Computed values

Task: estimate the r2SCAN+rVV10 result for the Mössbauer signal from 121Sb nuclei in antimony trifluoride (SbF3) [Pnma, No. 62].
Answer: δ(Sb) relative to InSb -7.46 mm/s, signed quadrupole coupling constant (QCC) of Sb 15.27 mm/s, main component Vzz of the EFG tensor at Sb -34.8 ×10²¹ V/m² and antimony electric field gradient (EFG) asymmetry parameter 0.02

Q: What does r2SCAN+rVV10 give for the 121Sb Mössbauer spectrum of Cs2KGaSb2 [Ibam]?
A: The δ(Sb) relative to InSb is 0.54 mm/s, the signed quadrupole coupling constant (QCC) of Sb is 11.53 mm/s, the main component Vzz of the EFG tensor at Sb is -26.3 ×10²¹ V/m² and the antimony electric field gradient (EFG) asymmetry parameter is 0.35.

Q: What does r2SCAN+rVV10 give for the 121Sb Mössbauer spectrum of Y4SnSbN [Cmcm]?
A: The δ(Sb) relative to InSb is 1.87 mm/s, the signed quadrupole coupling constant (QCC) of Sb is 2.01 mm/s, the main component Vzz of the EFG tensor at Sb is -4.60 ×10²¹ V/m² and the antimony electric field gradient (EFG) asymmetry parameter is 0.11.

Task: estimate the r2SCAN+rVV10 result for the 121Sb Mössbauer spectrum of AgSb2F12 [P-1].
Answer: δ(Sb) relative to InSb 9.66 mm/s, signed quadrupole coupling constant (QCC) of Sb -2.49 mm/s, main component Vzz of the EFG tensor at Sb 5.68 ×10²¹ V/m² and antimony electric field gradient (EFG) asymmetry parameter 0.74

Q: What does r2SCAN meta-GGA give for the Mössbauer signal from 121Sb nuclei in Hf6BSb2 [P-62m, No. 189]?
A: The δ(Sb) relative to InSb is 2.52 mm/s, the signed quadrupole coupling constant (QCC) of Sb is 0.68 mm/s, the main component Vzz of the EFG tensor at Sb is -1.56 ×10²¹ V/m² and the antimony electric field gradient (EFG) asymmetry parameter is 0.00.

Q: What does r2SCAN meta-GGA give for the 121Sb Mössbauer spectrum of La6Zn5Sb [Cmmm]?
A: The δ(Sb) relative to InSb is 0.96 mm/s, the signed quadrupole coupling constant (QCC) of Sb is 2.36 mm/s, the main component Vzz of the EFG tensor at Sb is -5.39 ×10²¹ V/m² and the antimony electric field gradient (EFG) asymmetry parameter is 0.49.

Task: estimate the r2SCAN+rVV10 result for the 121Sb Mössbauer spectrum of RbKAgSb [P21/m].
Answer: δ(Sb) relative to InSb 1.10 mm/s, signed quadrupole coupling constant (QCC) of Sb 4.06 mm/s, main component Vzz of the EFG tensor at Sb -9.26 ×10²¹ V/m² and antimony electric field gradient (EFG) asymmetry parameter 0.73

Task: estimate the r2SCAN meta-GGA result for the Mössbauer signal from 121Sb nuclei in AuSb [P63/mmc, No. 194].
Answer: δ(Sb) relative to InSb -3.17 mm/s, signed quadrupole coupling constant (QCC) of Sb 0.45 mm/s, main component Vzz of the EFG tensor at Sb -1.04 ×10²¹ V/m² and antimony electric field gradient (EFG) asymmetry parameter 0.00

Q: What does r2SCAN meta-GGA give for the Mössbauer signal from 121Sb nuclei in Sc2ZnSb [Amm2, No. 38]?
A: The δ(Sb) relative to InSb is 1.75 mm/s, the signed quadrupole coupling constant (QCC) of Sb is 3.34 mm/s, the main component Vzz of the EFG tensor at Sb is -7.63 ×10²¹ V/m² and the antimony electric field gradient (EFG) asymmetry parameter is 0.71.

Task: estimate the r2SCAN+rVV10 result for the 121Sb Mössbauer spectrum of CdZnSn2Sb4 [I-4].
Answer: δ(Sb) relative to InSb -0.04 mm/s, signed quadrupole coupling constant (QCC) of Sb 11.08 mm/s, main component Vzz of the EFG tensor at Sb -25.3 ×10²¹ V/m² and antimony electric field gradient (EFG) asymmetry parameter 0.66

Task: estimate the r2SCAN+rVV10 result for the Mössbauer signal from 121Sb nuclei in Na3Nd2SbSe6 [C2/m, No. 12].
Answer: δ(Sb) relative to InSb -8.19 mm/s, signed quadrupole coupling constant (QCC) of Sb 1.18 mm/s, main component Vzz of the EFG tensor at Sb -2.68 ×10²¹ V/m² and antimony electric field gradient (EFG) asymmetry parameter 0.14

Q: What does r2SCAN meta-GGA give for the 121Sb Mössbauer spectrum of CaRh4Sb12 [Im-3]?
A: The δ(Sb) relative to InSb is -0.83 mm/s, the signed quadrupole coupling constant (QCC) of Sb is 6.06 mm/s, the main component Vzz of the EFG tensor at Sb is -13.8 ×10²¹ V/m² and the antimony electric field gradient (EFG) asymmetry parameter is 0.41.

Task: estimate the r2SCAN+rVV10 result for the Mössbauer signal from 121Sb nuclei in Sr2Ca2Sb2O [I4/mmm, No. 139].
Answer: δ(Sb) relative to InSb 1.79 mm/s, signed quadrupole coupling constant (QCC) of Sb -0.15 mm/s, main component Vzz of the EFG tensor at Sb 0.35 ×10²¹ V/m² and antimony electric field gradient (EFG) asymmetry parameter 0.00

Task: estimate the r2SCAN meta-GGA result for the 121Sb Mössbauer spectrum of Sc4SbAsSe2 [P2/m].
Answer: δ(Sb) relative to InSb 1.52 mm/s, signed quadrupole coupling constant (QCC) of Sb -0.49 mm/s, main component Vzz of the EFG tensor at Sb 1.12 ×10²¹ V/m² and antimony electric field gradient (EFG) asymmetry parameter 0.87

Q: What does r2SCAN+rVV10 give for the Mössbauer signal from 121Sb nuclei in La6SbTe3S2 [C2/m, No. 12]?
A: The δ(Sb) relative to InSb is 1.14 mm/s, the signed quadrupole coupling constant (QCC) of Sb is -0.38 mm/s, the main component Vzz of the EFG tensor at Sb is 0.86 ×10²¹ V/m² and the antimony electric field gradient (EFG) asymmetry parameter is 0.64.

Q: What does r2SCAN+rVV10 give for the Mössbauer signal from 121Sb nuclei in SnSbSe3 [R3m, No. 160]?
A: The δ(Sb) relative to InSb is -6.73 mm/s and the signed quadrupole coupling constant (QCC) of Sb is 0.15 mm/s.